r2SCAN0 run on ordered Sc₀.₈₇₅In₀.₁₂₅N in C2/m finished: calculated VBM–CBM gap = 2.33 eV